Simulation summary

Task: estimate the rev-vdW-DF2//r2SCAN+rVV10 result for the reaction C10H23OSi* + H2 → C10H24OSi + H* at a full inhibitor layer of (dimethylamino)dimethyl(octyl)silane (bound by SiMe2(nOct)(NMe2) + H* → SiC10H23* + C2H7N; 2.7 per nm²) on amorphous Al2O3 with 7.2 OH per 100 Å² of surface (supercell area of 1.11 nm²) (remark: r2SCAN+rVV10 missed its lab check on layers' densities and losses; crowded by its periodic images; includes a surface proton's move; one patch of a glass that a learned potential made; the slab has a lower form).
Answer: activation energy Ea referenced to the adsorbed state 1.77 eV

Q: What does HSE06-D3(BJ)//r2SCAN+rVV10 give for the reaction F* + MoOCl4 → Cl* + MoOFCl3 on amorphous HfO2 with 6.7 F per nm² (1.19 nm² cell) (remark: r2SCAN+rVV10 missed its lab check on barriers; one patch of a glass that a learned potential made; the slab has a lower form)?
A: The activation energy Ea referenced to the adsorbed state is 1.27 eV and the apparent barrier (transition state vs. separated reactants) is -0.52 eV.